First-principles data

crystal & method & remark & r(Rh···O) of the scissile bond in the transition structure [Å] & TS imaginary mode frequency with a frozen slab (absolute value) [cm⁻¹] & net QTAIM charge on the adsorbate in the transition state [e] & ZPE correction to the forward barrier [eV] \\
\hline
the reaction Rh(CH3C(O)CHC(CH2)O)(C2H4)2* → Rh(C2H4)2* + CH3C(O)CHC(CH2)O* on Rh(100) & rev-vdW-DF2 & the barrier may be too low, as DFT didn't follow the whole path; the saddle is mainly another motion than the bond's breaking & 2.79 & 76 & -0.78 & -0.02 \\